{"compound": "Hf3Ge2", "space_group": "P4/mbm", "system": "neutral B interstitial, 30-atom cell", "method": "PBE", "DOS within ~0.4 eV of E_F [states/eV per atom]": 0.559}
{"compound": "Al2SeS", "space_group": "R3m", "system": "sheet, 2 layers", "method": "PBE+rVV10L", "remark": "doubtful", "electron affinity [eV]": 4.09}
{"compound": "HfSeS", "space_group": "Cm, No. 8", "system": "substitutional Sb impurity at the Se site (site 1 of 2), with 11.1% antimony", "method": "PBE+D3(BJ)", "a-axis lattice constant [Å]": 6.339, "lattice constant b [Å]": 10.98, "c [Å]": 5.970, "mean distance between the dopant and its 3 nearest neighbours [Å]": 2.879, "ΔV/V (per-atom volumes) [%]": -0.038}
{"compound": "Ga4As3P", "space_group": "P-43m, No. 215", "system": "neutral Ga-on-P antisite defect, 32-atom supercell, elemental reference states", "method": "PW91", "ΔE_f [eV]": 2.17}
{"compound": "ZnCdMg2O4", "space_group": "P3m1, No. 156", "method": "PBE", "bulk modulus K [GPa]": 106}
{"compound": "Ga4Se3S", "space_group": "P3m1", "system": "Sn substituting for Ga (site 2 of 4), 1 in 16", "method": "PBE+D3(BJ)", "a-axis lattice constant [Å]": 3.758, "c [Å]": 15.78, "mean distance between the dopant and its 4 nearest neighbours [Å]": 2.639, "ΔV/V (per-atom volumes) [%]": 0.645}
{"compound": "Al3Ga2InAs2P4", "space_group": "Cm, No. 8", "method": "PBEsol", "remark": "doubtful", "ε_s": 12.2}
{"compound": "Rh2SiGe(010) surface", "space_group": "Pmc2_1, No. 26", "system": "19.3 Å thick", "method": "PBE", "work function [eV]": 4.29}
{"compound": "zinc-blende SiGe(110) surface", "system": "7.8 Å layer with hydrogen surface passivation", "method": "HSE06@PBE", "calculated E_gap [eV]": 1.85, "lab value": "Si0.5Ge0.5 (alloy, amorphous): optical gap = 1.45 eV (film, hydrogenated a-Si,Ge:H, about 50 at.% Ge, glow discharge, Tauc plot)"}
{"compound": "t-tellurium", "system": "substitutional I, 1-in-27 replacement", "method": "r2SCAN", "remark": "doubtful: it includes the strain energy of another functional's geometry", "substitution energy [eV]": 0.38}
{"compound": "Al2NiCo(001) surface", "space_group": "P2_1, No. 4", "system": "9.1 Å thick", "method": "PBEsol", "average nearest-neighbor distance [Å]": 2.362, "geometric slab thickness excluding atomic radii [Å]": 8.317, "shortest interatomic distance [Å]": 2.328}
{"compound": "ReSTe", "space_group": "P6_3mc, No. 186", "system": "two-dimensional (2D) nanosheet, 2 layers thick", "method": "PBE+D3(BJ)", "remark": "doubtful", "work function [eV]": 3.78}
{"compound": "InGaAs2", "space_group": "R3m", "system": "neutral Ga vacancy (site 2 of 2), 32-atom cell, from the pure elements", "method": "PW91", "remark": "doubtful: it includes the strain energy of another functional's geometry", "ΔE_f [eV]": 2.98}
{"compound": "antiperovskite InSc3N", "space_group": "Pm-3m, No. 221", "method": "PBEsol", "calculated E_gap [eV]": 0.00}
{"compound": "zinc-blende tantalum carbide(110) surface", "system": "10.1 Å thick", "method": "LDA", "surface formation energy [J/m^2]": 2.62, "lab value": "TaC (phase not stated): mean surface energy = 1.29 J/m² (1373 K)"}
{"compound": "CsSbF6", "space_group": "R-3", "system": "(11-20) surface, 12.2 Å film", "method": "HSE06@PBE", "electron affinity [eV]": 3.91}
{"compound": "SnPbSSe(11-20) surface", "space_group": "R3m, No. 160", "system": "6.3 Å thick", "method": "HSE06", "electron affinity [eV]": 3.81}
{"compound": "YTeF", "space_group": "R-3m", "system": "(11-20) surface, 6.1 Å film", "method": "PBEsol", "ionization potential [eV]": 4.52}
{"compound": "pyrite palladium diselenide", "system": "substitutional Au impurity at the Pd site, 1-in-8 replacement", "method": "r2SCAN", "substitution energy [eV]": 1.03}
{"compound": "ZrHf3Se8", "space_group": "C2/m, No. 12", "method": "PBE+D3(BJ)", "mean atomic volume [Å³/atom]": 24.2}
{"compound": "ZnCd2SSe2(010) surface", "space_group": "Cm, No. 8", "system": "8.4 Å thick", "method": "PBE", "ionization potential [eV]": 5.82}
{"compound": "SnCuO2", "space_group": "P4mm, No. 99", "system": "two-dimensional (2D) nanosheet, 1L nanosheet", "method": "PBEsol+U", "remark": "doubtful", "DOS within ~0.2 eV of E_F [states/eV per atom]": 0.279}
{"compound": "Zn2MgSe3(11-20) surface", "space_group": "P3m1, No. 156", "system": "8.1 Å thick", "method": "LDA", "ionization potential [eV]": 5.91}
{"compound": "AuCu2AsSeS3", "space_group": "Cm", "method": "PBE+D4", "DOS within ~0.4 eV of E_F [states/eV per atom]": 0.480, "ΔH_mix relative to AuCu2AsS4 (P-42m) and AuCu2AsSe4 (P-42m) [meV per atom]": -0.770}